CrRh3 in #221, +2% biaxial strain in the (001) plane
functional: DFT (r2SCAN)
remark: doubtful
volume: 14.1 Å³ per atom

GeCl3F3Si in #12, at 4 GPa
functional: HSE06+D3
calculated bandgap: 6.34 eV

Mn2S3 in R-3c, at 1.5 GPa
functional: mBEEF
density of states within about 0.2 eV of the Fermi energy: 0.437 states/eV per atom
largest local magnetic moment (spin contribution): 2.767 μ_B

C17H22O5S in #1, at 6 GPa
functional: r²SCAN+D3(BJ)
remark: doubtful: the cell isn't fully relaxed
hole conductivity effective mass (directional harmonic mean): 2.615 mₑ

Ti3Nb3Pt2 in R32
functional: DFT (r2SCAN)
a: 7.197 Å
cell length c: 8.838 Å
density ρ: 10.21 g/cm^3
average distance from each atom to its closest neighbor: 2.617 Å

CoNiGeSi in Pm, -0.5% biaxial strain in the (001) plane
functional: LAK
calculated bandgap: 0.00 eV

Ag7Al in #47
functional: DFT (r2SCAN)
a: 2.946 Å
unit-cell edge length b: 5.805 Å
cell length c: 7.962 Å
density ρ: 9.536 g/cm^3
average distance from each atom to its closest neighbor: 2.843 Å

AgAuZnSiTe4 in #82
functional: DFT (r2SCAN)
calculated bandgap: 0.16 eV

Ti4GaC2O in P-6m2
functional: HSEsol
volume: 11.3 Å³ per atom

CuSnCl3 in #6
functional: SOGGA
volume: 26.1 Å³ per atom

La3YSc2O6 in #12, +1% uniaxial strain along [001]
functional: LAK
density of states within about 0.4 eV of the Fermi energy: 0.323 states/eV per atom

Co2PdNi2 in #12
functional: DFT (r2SCAN)
calculated bandgap: 0.00 eV

InGeTe3 in #148
functional: HSE06+D3
calculated bandgap: 1.22 eV

LaAlTa2O8 in #82
functional: DFT (r2SCAN)
electron effective mass: 1.64 mₑ

B2SbAs in P-4m2
functional: hybrid DFT (HSE06)
volume: 15.7 Å³ per atom

Sc2FeAlC in #123, at 3 GPa
functional: DFT (r2SCAN)
a: 4.506 Å
cell length c: 3.622 Å
density ρ: 4.171 g/cm^3
average distance from each atom to its closest neighbor: 2.204 Å
minimum distance from Fe to its nearest neighbors: 1.811 Å
longest Fe–X distance (X = first-shell neighbor): 1.811 Å